Computed values

PBE0-D3(BJ)//ωB97X-D3(BJ) gives the gas-phase dissociative electron attachment e⁻ + MoO(NMe2) → MoO⁻ + NMe2 (remark: not checked against measurements; a ground state's spin is unsure) a thermodynamic threshold (T = 0 K) of 2.60 eV.

CCSD(T)//ωB97X-D3(BJ) gives the gas-phase dissociative electron attachment e⁻ + ZnCl2(OH2) → ZnCl2⁻ + H2O (remark: not checked against measurements) a thermodynamic threshold (T = 0 K) of -0.45 eV.

ωB97M-V//ωB97X-D3(BJ) gives the gas-phase dissociative electron attachment e⁻ + TiCl4(OMe2) → TiCl3(OMe2) + Cl⁻ (remark: not checked against measurements) a thermodynamic threshold (T = 0 K) of -0.75 eV.

PBE0-D3(BJ)//ωB97X-D3(BJ) predicts that the electron-capture-induced dissociation of vapor-phase As(CF₃) into CF₃ and As⁻ (remark: not checked against measurements) has a thermodynamic threshold (T = 0 K) of 1.50 eV.

r2SCAN-D4//ωB97X-D3(BJ) gives the C⁻ + H channel of DEA to gaseous CH (remark: not checked against measurements) a thermodynamic threshold (T = 0 K) of 1.85 eV.

r2SCAN-D4//ωB97X-D3(BJ) predicts that the gas-phase dissociative ionization e⁻ + RhF2(NH2) → RhF2⁺ + NH2 + 2 e⁻ (remark: not checked against measurements; a ground state's spin is unsure) has a thermodynamic threshold (T = 0 K) of 12.69 eV.

r2SCAN-D4//ωB97X-D3(BJ) predicts that the gas-phase ion-pair formation e⁻ + RuH2(CO)4 → RuH(CO)4⁺ + H⁻ + e⁻ (remark: not checked against measurements) has a thermodynamic threshold (T = 0 K) of 9.48 eV.

r2SCAN-D4//ωB97X-D3(BJ) predicts that the electron-induced loss of a singly charged iodine cation from gas-phase CBrI₂ leaving neutral CBrI and 2 free electrons (remark: not checked against measurements) has a thermodynamic threshold (T = 0 K) of 12.30 eV.

ωB97M-V//ωB97X-D3(BJ) predicts that the gas-phase dissociative ionization e⁻ + SiCl(NMe2)3 → Si(NMe2)3 + Cl⁺ + 2 e⁻ (remark: not checked against measurements) has a thermodynamic threshold (T = 0 K) of 18.20 eV.

B2GP-PLYP-D3(BJ)//ωB97X-D3(BJ) predicts that the gas-phase dissociative ionization e⁻ + CF3CH=CF2 → CF3CHCF⁺ (rearranged) + F + 2 e⁻ (parent molecule: 1,1,3,3,3-pentafluoropropene) (remark: this method's mean absolute error is over its lab check's limit) has a thermodynamic threshold (T = 0 K) of 12.33 eV.

B2GP-PLYP-D3(BJ)//ωB97X-D3(BJ) predicts that the reaction WFCl(g) + e⁻ → WF⁺(g) + Cl(g) + 2e⁻ (remark: not checked against measurements; a ground state's spin is unsure) has a thermodynamic threshold (T = 0 K) of 12.93 eV.

r2SCAN-D4//ωB97X-D3(BJ) predicts that the gas-phase dissociative electron attachment e⁻ + Al(NEtMe)3 → Al(NEtMe)2 + NEtMe⁻ (remark: not checked against measurements) has a thermodynamic threshold (T = 0 K) of 3.08 eV.

ωB97M-V//ωB97X-D3(BJ) gives the gas-phase ion-pair formation e⁻ + Te(iPr)F → Te(iPr)⁺ + F⁻ + e⁻ (remark: not checked against measurements) a thermodynamic threshold (T = 0 K) of 8.34 eV.

ωB97M-V//ωB97X-D3(BJ) gives the gas-phase dissociative electron attachment e⁻ + WF2Cl2 → WF2Cl⁻ + Cl (remark: not checked against measurements) a thermodynamic threshold (T = 0 K) of 2.39 eV.

ωB97M-V//ωB97X-D3(BJ) gives the electron-capture-induced dissociation of vapor-phase W(PH₃) into PH₃ and W⁻ (remark: not checked against measurements; includes a large, rough spin-orbit shift; a ground state's spin is unsure; the neutral has a lower form) a thermodynamic threshold (T = 0 K) of -0.09 eV.

PBE0-D3(BJ)//ωB97X-D3(BJ) gives dissociative electron capture by gaseous PH₂F to give PH₂ + F⁻ (remark: not checked against measurements) a thermodynamic threshold (T = 0 K) of 1.36 eV.

CCSD(T)//ωB97X-D3(BJ) gives dissociative electron capture by gaseous RhCl(CO) to give Rh(CO) + Cl⁻ (remark: not checked against measurements; a ground state's spin is unsure) a thermodynamic threshold (T = 0 K) of -0.25 eV.

B2GP-PLYP-D3(BJ)//ωB97X-D3(BJ) predicts that the gas-phase dissociative electron attachment e⁻ + Ge(iPr)Cl3 → Ge(iPr)Cl2⁻ + Cl (remark: not checked against measurements) has a thermodynamic threshold (T = 0 K) of 1.19 eV.

CCSD(T)//ωB97X-D3(BJ) predicts that the reaction SiF(OSiH₃)(g) + e⁻ → Si(OSiH₃)⁺(g) + F(g) + 2e⁻ (remark: not checked against measurements) has a thermodynamic threshold (T = 0 K) of 12.78 eV.

ωB97M-V//ωB97X-D3(BJ) predicts that the dissociative (e,2e) ionization of gas-phase C₃H₆ to CH₃⁺ and neutral C₂H₃ (parent molecule: propene) has a thermodynamic threshold (T = 0 K) of 14.07 eV.

PBE0-D3(BJ)//ωB97X-D3(BJ) gives the gas-phase dissociative electron attachment e⁻ + ZrCp(NMe2)3 → Zr(NMe2)3⁻ + Cp (remark: not checked against measurements) a thermodynamic threshold (T = 0 K) of 3.93 eV.

B2GP-PLYP-D3(BJ)//ωB97X-D3(BJ) gives the gas-phase ion-pair formation e⁻ + BH(OtBu) → BH⁻ + OtBu⁺ (rearranged) + e⁻ (remark: not checked against measurements) a thermodynamic threshold (T = 0 K) of 10.96 eV.

PBE0-D3(BJ)//ωB97X-D3(BJ) predicts that the gas-phase dissociative ionization e⁻ + Hf(NH2)3(NMe2) → Hf(NH2)3⁺ + NMe2 + 2 e⁻ (remark: not checked against measurements) has a thermodynamic threshold (T = 0 K) of 9.66 eV.

CCSD(T)//ωB97X-D3(BJ) gives the gas-phase dissociative ionization e⁻ + COBr → CBr + O⁺ + 2 e⁻ (remark: not checked against measurements) a thermodynamic threshold (T = 0 K) of 21.01 eV.